First-principles data

formula & system & functional & remark & result \\
\hline
(0001) surface of AlN with three fluorine atoms for every four outermost aluminum atoms & C atom (bonded to H and 2 C; one of 3 alike) of intact adsorbed pyridine, 1.00 nm⁻² coverage & r2SCAN+rVV10 & the slab has an unscreened polarization field; a bond of the surface opens & carbon–hydrogen bond length 1.08 angstrom; shortest C–C bond length 1.37 angstrom; longest C-C bond distance 1.39 angstrom; vertical offset Δz from the highest non-H atom of the pre-adsorption surface 2.0 angstrom \\
adsorbate-free W(110) & C atom (bonded to H, 2 C and Ru; one of 4 alike) of intact adsorbed (2,4-dimethylpentadienyl)(ethylcyclopentadienyl)ruthenium, 0.88 nm⁻² coverage & r2SCAN+rVV10 & partly dissociated, with a bond stretched by over 18% & carbon–hydrogen bond length 1.08 angstrom; shortest C–C bond length 1.40 angstrom; longest C-C bond distance 1.43 angstrom; carbon–ruthenium bond length 2.59 angstrom; vertical offset Δz from the highest non-H atom of the pre-adsorption surface 4.3 angstrom \\
clean m-ZrO2(-111) & C atom (bonded to H and 2 C; one of 4 alike) of intact adsorbed benzotriazole, 0.75 nm⁻² coverage & r2SCAN+rVV10 & - & carbon–hydrogen bond length 1.08 angstrom; shortest C–C bond length 1.38 angstrom; longest C-C bond distance 1.41 angstrom; vertical offset Δz from the highest non-H atom of the pre-adsorption surface 3.0 angstrom \\
Pt(111)-(2×2) with 0.25 ML of O in fcc sites & C atom (in C2H3O; bonded to 3 H and C) of reacted acetic acid (split into C2H3O (on O and Pt) and OH (on Pt)), 0.94 nm⁻² coverage & r2SCAN+rVV10 & other products may be lower & carbon–hydrogen bond length 1.09 angstrom; C–C bond length 1.50 angstrom; vertical offset Δz from the highest non-H atom of the pre-adsorption surface 3.0 angstrom \\